Simulation summary

- an O vacancy near the interface of SiO2 on Si(001), 0.5 Å into the amorphous SiO2 from interface 1: HSE06 hybrid DFT (remark: one site in one model; a metastable level; this method missed its lab check) E_t − E_v (+2/+1), Si 0.20 eV